Computed values

DFT (r2SCAN) predicts that Zn2PdF6 [P-31m] (at 300 K) has a phonon frequency at 50% of cumulative κ_lat (grain size 100 nm) of 71 cm-1 and a phonon frequency at 90% of cumulative κ_lat (grain size 100 nm) of 178 cm-1.